Simulation summary

According to r2SCAN, Mn3FeAl4 (P4/mmm) ((110)-plane biaxial strain: -1.5%) (remark: doubtful: it relaxed to a cell whose proportions differ from the given one's by over 8%; without LO-TO splitting) has a top zone-centre optical mode of 376 cm^-1.
According to PBEsol, cubic dicalcium germanide ((001)-plane biaxial strain: -1.5%) has a strain energy of 4.027 meV per atom and an average in-plane stress (tensile positive) of -1.451 GPa.
At the PBEsol level, CaRu2BGe2 (P4/mmm) shows an incompressibility of 148 GPa.
At the PBEsol level, Li2Cu (I4/mmm) (at the lattice parameters of Ag2Cu) shows a D(E) averaged from about 0.2 eV below to about 0.2 eV above E_F of 0.400 states/eV per atom, an average Fermi velocity of 6.594 10⁵ m/s, a polarization-averaged intraband plasma energy of 6.679 eV, a Drude ħω_p (ab-plane component) of 7.090 eV, a ħω_p,c of 5.771 eV and a ρ × λ (directional average) of 9.611 10⁻¹⁶ Ω m².
At the SevenNet-l3i5 (machine-learned potential) level, ZrTi2CuO (I4/mcm) (remark: without LO-TO splitting) shows a top zone-centre optical mode of 441 cm^-1.
According to OFR2, ZrMg2Ga (I4/mmm) has an atomic volume of 20 Å³ per atom.
According to HSE06, BaHfAs2O8 (P-3) has a calculated electronic band gap of 6.1 eV.
At the HSE06 level, CaAl2Te4 (Cccm) shows a calculated electronic band gap of 2.1 eV.
According to LDA, Ca3Al2S6 (R3) has a formation energy from the elements of -1.7 eV atom⁻¹.
At the PBEsol level, SrCaAuSb (F-43m) shows a calculated smallest valence-to-conduction band gap at the same k-point of 0.461 eV.
At the r2SCAN level, Sr2Cu (I4/mcm) shows a formation energy from the elements of 0.1 eV atom⁻¹.
At the r2SCAN level, Pb5SnS4Se2 (P-3m1) (remark: doubtful) shows an average electron effective mass of 0.16 mₑ.
At the HSE06 level, Pb6S2SeTe3 (C2/m) shows a calculated smallest valence-to-conduction band gap at the same k-point of 1.061 eV.
At the r2SCAN level, rubidium hexafluorotantalate (Fm-3m) (uniaxial strain ∥ [001]: +1%) shows an atomic volume of 27 Å³ per atom.
At the AM05 level, CsKNaAu3Bi2 (R3m) shows a hole effective mass (harmonic mean over directions) of 0.169 mₑ and an enthalpy of mixing ΔH_mix from the R-3m end members CsNa2Au3Bi2 and CsK2Au3Bi2 of 9.395 meV per atom.
At the PBEsol level, Ru2TaNbN4 (P3m1) (at the lattice parameters of Ti2TaNbN4) shows a D(E) averaged from about 0.2 eV below to about 0.2 eV above E_F of 0.572 states/eV per atom.